First-principles data

According to transition-state theory on optB88-vdW//r2SCAN+rVV10, the reaction O-H* + Mo(NtBu)2(NMe2)2 → O-Mo(NtBu)2(NMe2)* + HNMe2 (Mo(NtBu)2(NMe2)2 = bis(tert-butylimido)bis(dimethylamido)molybdenum) on hydroxylated monoclinic ZrO2(-111), with 4.5 bridging OH per nm² (1.33 nm² cell, gas at 10 Pa) (remark: r2SCAN+rVV10 missed its lab check on sticking probabilities; a lower path may exist) has a log10 of the reaction probability per surface collision at 250 °C of 0.0.

According to GGA-PBEsol, tetragonal Hf0.5Zr0.5O2 (P42/nmc) with cation sites 6.25% occupied by Si and O sites 3.12% vacant, uncompensated (stress-free, one quasi-random Hf15Zr15Si2O62 cell) (remark: not checked against measurements; the tetragonal cell is distorted, and is tetragonal only on average) has a pseudocubic short-axis length of 5.044 Å, an intermediate edge length of the pseudocubic cell of 5.054 Å and a maximum pseudocubic lattice parameter of 5.172 Å.

According to transition-state theory on rev-vdW-DF2//r2SCAN+rVV10, the reaction Ru(tmm)(CO)3 → Ru(tmm)(CO)2* + CO* (Ru(tmm)(CO)3 = tricarbonyl(trimethylenemethane)ruthenium) at a full inhibitor layer of butanethiol (bound by BuSH → C4H9S* + H*; 5.1 per nm²) on bare C54-phase TiSi2(001) (1.57 nm² cell, gas at 10 Pa) (remark: not checked against measurements; a surface atom is drawn up, over an unknown barrier; from a constrained structure, not a true saddle; other bonds change too; the final products' energy is unknown; the slab has a lower form; with estimated vibrations) has a log10 of the net rate per site in s⁻¹ at 150 °C, ignoring competing reactions of -45.9, a log10 of the net rate per site in s⁻¹ at 250 °C, ignoring competing reactions of -37.6 and a log10 of the net rate per site in s⁻¹ at 350 °C, ignoring competing reactions of -31.9.

According to PBEsol + Landauer transport, the Cl-doped Σ9 (221)[1-10] symmetric tilt grain boundary in fcc Rh (substituting for Rh, 1.15 solute atoms per nm²) (remark: the same calculation in r2SCAN missed its lab check on pure metals' clean boundaries; may not be converged) has a RA_doped − RA_clean of 0.034 fΩ m², an AR of 0.442 fΩ m², a R̄ of 49.8 % and a Landauer conductance divided by cross-sectional area of 1.128 ×10¹⁵ S/m².

At the LAK on r2SCAN geometries level, an In atom (bonded to 5 O at 2.07 to 2.32 Å) (the lower in coupling of 2 such) in amorphous In2O3 (a-In2O3) (defect-free, quenched sample 2) (remark: such values missed their lab check, which had only other elements; a learned potential made the glass) shows a ¹¹⁵In nuclear quadrupole coupling constant (C_Q) of -221 MHz.

According to RPBE at r2SCAN's lattice, B on Si's site next to interstitial C in diamond cubic Si (space group Fd-3m) (charge 0, C2v symmetry, local vibrational mode: the 2nd highest of 4) has a harmonic frequency calculated in the 64-atom host supercell with one k-point of 794 cm-1.

According to HISS, an O vacancy near the interface of amorphous HfO2 on amorphous InGaZn4O7 (0.8 Å into the amorphous HfO2 from interface 2, total charge +2, reaction: H in the O vacancy + H on a nearby anion → the vacancy + H2) (remark: one path at one site in one model; the products have a lower arrangement; not checked against measurements) has an activation energy of the reverse reaction of 0.14 eV.

At the r2SCAN-D4//ωB97X-D3(BJ) level, gaseous SiH3Cl (name: chlorosilane) (remark: not checked against measurements; the ion is at best metastable) shows a negative-ion vertical detachment energy of 1.93 eV.

According to HSE, S-decorated O vacancy near the interface of amorphous HfO2 on amorphous In2O3 (0.6 Å into the amorphous In2O3 from interface 1) (remark: one site in one model) has a net spin polarization N↑ − N↓ in charge state +3 of 1 μB, a d(S–O), shortest bond of the S atom, q = +3 of 1.575 Å, an IAO charge of the S atom, charge state +3 of 0.54 e and a maximum Hirshfeld spin moment on a single atom (S), charge state +3 of 0.41 μB.

At the harmonic transition-state theory on optB88-vdW//rev-vdW-DF2 level, the reaction Ta(CH3)3Cl2* → Ta(CH2)(CH3)2Cl2* + H* on Si-terminated TaSi2(10-12) (remark: the same calculation in rev-vdW-DF2 missed its lab check on barriers; the barrier may be too low, as DFT didn't follow the whole path) shows a log10(kf/s⁻¹) at 200 °C of 8.8, a log10(kf/s⁻¹) at 300 °C of 9.5, a log10(kf/s⁻¹) at 400 °C of 10.1, a 300 °C reverse rate constant per site at unit coverages, log10(k/s⁻¹) of 3.5 and a log10 of the reaction probability per gas-surface collision at 300 °C of -3.2.

At the HISS level, interstitial H near the interface of SiO2 on Si0.75Ge0.25(110) strained to Si (0.6 Å into the Si0.75Ge0.25 from interface 2, bonded to 1 O at charge +1, bonded to 1 Si at charge -1) (remark: one site in one model; its depth differs with its charge; the same calculation in HSE06 missed its lab check) shows an ε(+1/-1) − E_VBM, Si0.75Ge0.25 of 0.85 eV.

At the LDA level, polar orthorhombic ZrO2 (space group 29) with cation-site Bi at 12.5% and compensating O vacancies on 3.12% of the O sublattice (stress-free, one quasi-random Zr28Bi4O62 cell, lowest unconstrained path found for polarization reversal in 32 formula units) (remark: not checked against measurements) shows a polarisation switching barrier of 56.6 meV per formula unit.